Calculated properties

| Formula | Space group | Functional | Result |
|---|---|---|---|
| UBaSi2O8 | Cmcm | r2SCAN | number of 3p electrons per silicon atom in filled states 0.9; normalized first moment of the occupied Si 3p projected density of states about the VBM -4.37 eV; number of 2p electrons per oxygen atom in filled states 4.9; normalized first moment of the occupied O 2p projected density of states about the VBM -2.33 eV |
| ScFeF6 | Fm-3m | r2SCAN+U | number of 3d electrons per iron atom in filled states 5.5; normalized first moment of the occupied Fe 3d projected density of states about the VBM -4.58 eV; number of 3d electrons per scandium atom in filled states 1.0; normalized first moment of the occupied Sc 3d projected density of states about the VBM -2.24 eV; number of 2p electrons per fluorine atom in filled states 5.6; normalized first moment of the occupied F 2p projected density of states about the VBM -1.58 eV |
| CdBaP2O7 | P-1 | r2SCAN | number of 2p electrons per oxygen atom in filled states 5.1; normalized first moment of the occupied O 2p projected density of states about the VBM -2.59 eV |
| Fe8La21C12Sb7 | Fm-3m | r2SCAN | number of 2p electrons per carbon atom in filled states 3.2; band center ε_2p − E_F of occupied C states -3.03 eV; number of 5s electrons per antimony atom in filled states 1.5; band center ε_5s − E_F of occupied Sb states -9.05 eV; number of 5p electrons per antimony atom in filled states 3.7; band center ε_5p − E_F of occupied Sb states -2.30 eV |